Calculated properties

TASK predicts that Zn_Al near the a-Al2O3/a-InGaZnO4 interface (0.4 Å from interface 2 in a-Al2O3, coordinated by 4 O) (remark: one site in one model; one charge is only metastable; the glass itself may hold the carrier; involves a charge at which the stack's own anions bond to each other; not converged with the cell's size; the same calculation in HSE06 missed its lab check) has a (+1/0) charge transition level above the a-InGaZnO4 VBM of -0.06 eV.

TASK gives C on O's site near the interface of amorphous HfO2 on amorphous InGaZnO4 (0.9 Å into the amorphous InGaZnO4 from interface 1) (remark: one site in one model; a metastable level in HSE06; the glass itself may hold the carrier; includes a wider rearrangement of the stack; the same calculation in HSE06 missed its lab check) a (+3/+2) charge transition level above the a-InGaZnO4 VBM of 1.94 eV.

HSE gives O_i at the a-SiO2/a-InGaZnO4 interface (model no. 2) (6.3 Å into the amorphous InGaZnO4 from interface 2, bonded to 1 Ga + 1 In + 1 Zn at charge +2, bonded to 1 Ga + 1 In + 1 Zn at charge -2) (remark: one site in one model; the glass itself may hold the carrier; the defect moves or rebonds away from this site; not converged with the cell's size; its depth differs with its charge; this method missed its lab check) a (0/-2) charge transition level above the a-InGaZnO4 VBM of 1.73 eV, a depth of the (0/-2) defect level below the conduction band edge of amorphous InGaZnO4 of 0.89 eV, a (0/-2) charge transition level above the a-SiO2 VBM of 2.49 eV and a depth of the (0/-2) defect level below the conduction band edge of amorphous SiO2 of 4.99 eV.